Simulation summary

cassiterite (tin dioxide), Si-on-Sn substitution, charge 0, D2h symmetry / HSE06 at r2SCAN's lattice / mean distance from Si to 6 O neighbours (for the defect's Si): 1.860 Å